## C4H6O2N4 (Cmcm)
DFT-HSE06 results
calculated energy band gap: 6.4 eV

## BiInTe3 (No. 11)
r2SCAN+rVV10 results
mean atomic volume: 39 A^3/atom

## Li12Mo5O17 (No. 2)
DFT-HSE06 results
calculated Eg (direct): 1.09 eV

## VF3 (No. 167)
r2SCAN+rVV10 results
mass per unit volume: 3.75 g/cm3
energy above the convex hull of competing phases: -127 meV per atom
cohesive energy Ec: 5.20 eV/atom
lab value: density 3.363 g/cm³ (hexagonal), cohesive energy 5.09 eV per atom (heats of formation)

## Mo3N2 (No. 71), (010) face
DFT-r2SCAN results
surface energy: 1.8 J m⁻²

## Bi2GeSe4 (No. 166)
DFT-HSE06 results
calculated energy band gap: 0.9 eV

## Cu2SiO4 (No. 141)
DFT-r2SCAN results
magnetic moment per atom: 0.0 μB per atom

## cubic NiP2
DFT-r2SCAN results
heat of formation: -0.4 eV/atom
lab value: NiP2 (C2/c): formation enthalpy -129.3 kJ/mol (298 K, relative to white phosphorus)

## pyrophanite (MnTiO3), (01-12) face
the study of adsorption in HSE06 (starting from r2SCAN's structures) results
Ead of H using HSE06: 0.25 eV

## CeNiZn (P-62m), (21-31) surface
DFT-r2SCAN results
surface energy: 1.2 J m⁻²

## AgCuHgSnSe4 (No. 82)
r2SCAN+rVV10 results
mass per unit volume: 6.47 g/cm3
energy above the convex hull of competing phases: 12 meV per atom
cohesive energy Ec: 3.08 eV/atom

## Cd4ZnSe5 (No. 160)
r2SCAN+rVV10 results
mean atomic volume: 27 A^3/atom